Simulation summary

| crystal | space group | case | method | remark | result |
|---|---|---|---|---|---|
| tetragonal BaO3Pb | - | ε_biax = +2% in the (100) plane | PBEsol | without LO-TO splitting | ω_max(Γ) 568 1/cm |
| CLu2 | P-3m1 | - | PBEsol | - | formation energy -0.35 eV/atom |